First-principles data

RuLiNaO3 (space group C2/m) was studied in HSE06, where its computed energy band gap equals 2.17 eV. Within r2SCAN+rVV10, Pu2AgK3Se6 (space group C2/m) is found to have a formation energy from the elements of -1.41 eV atom⁻¹. HgRu2Y3 (space group P4/mmm) was studied in r2SCAN, where its optical reflectivity R at 450 nm equals 39 %, its optical reflectivity R at 550 nm equals 49 %, its optical reflectivity R at 633 nm equals 52 % and its optical reflectivity R at 650 nm equals 52 %. Within r2SCAN, Ir2Ti3Ge3 (space group P-62m) is found to have a Ge 4p PDOS per atom integrated over occupied states of 3.0 and an occupied Ge 4p band centre relative to EF of -3.65 eV. Within r2SCAN, AlZn (space group Cm) is found to have a real part of the dielectric constant at a wavelength of 633 nm of -20 and an imaginary relative permittivity (2nk) at 633 nm of 30. Within r2SCAN, AlMgLa2 (space group Imm2) is found to have a C_abs/V of a small sphere in water (400–700 nm) of 17 μm²/μm³ and a C_abs/V of a small sphere in water (700–1350 nm) of 4.3 μm²/μm³. CrBiI6 (space group C2) was studied in HSE06, where its maximum magnitude of the atomic-sphere moment μ(Cr) equals 3.19 μB. Within r2SCAN, Sc3ZrRh (space group C2/m) is found to have a Zr local moment of -0.03 μB. Within r2SCAN+U, CsTiS2O8 (space group P-1) is found to have a formation energy from the elements of -2.13 eV atom⁻¹. CrRbP2Se5S2 (space group C2) was studied in r2SCAN+rVV10, where its elastic stiffness C46 equals -1.0 GPa. Within r2SCAN+rVV10, C3H5NO (space group P21/c) is found to have a formation energy from the elements of -0.30 eV atom⁻¹. Within r2SCAN, Ga2Cu4Sr3 (space group C2/m) (remark: metallic, and in good metals electrons carry most of the heat) is found to have a Pugh's ratio B/G of 2.10, a longitudinal elastic wave velocity (vl) of 3.85 km/s, a vt of 2.08 km/s, a mean acoustic wave velocity of 2.32 km/s, a T_Debye of 246 K and a minimum lattice thermal conductivity of 0.57 W/m-K. SnCaO3 (space group Imma) was studied in r2SCAN, where its mean atoms-in-molecules (AIM) charge on Ca equals 1.61 e, its mean atoms-in-molecules (AIM) charge on Sn equals 2.59 e and its mean atoms-in-molecules (AIM) charge on O equals -1.40 e. CuRuLa2 (space group P21/m) was studied in r2SCAN, where its Im ε_inter at ħω = 0.5 eV equals 49, its Im ε_inter at ħω = 0.75 eV equals 35, its Im ε_inter at ħω = 1 eV equals 33, its Im ε_inter at ħω = 1.25 eV equals 32, its Im ε_inter at ħω = 1.5 eV equals 31 and its Im ε_inter at ħω = 2 eV equals 28. Al3Cu3ZrSc2 (space group Amm2) was studied in r2SCAN, where its Im ε_inter at ħω = 3 eV equals 11 and its Im ε_inter at ħω = 5 eV equals 12. Within r2SCAN, Ni2VB4 (space group Immm) is found to have a DOS at the Fermi level of 0.50 per eV per atom.